Calculated properties

1. Hf3Os4W (space group No. 139): DFT-r2SCAN calculated VBM–CBM gap 0.0 eV
2. Ag2FeO6Te (space group No. 1): DFT-r2SCAN calculated VBM–CBM gap 0.3 eV
3. LaBiTe3 (space group R3m): DFT-HSE06 calculated VBM–CBM gap 1.3 eV
4. CsFrSe2 (space group No. 119): DFT-HSE06 calculated VBM–CBM gap 1.9 eV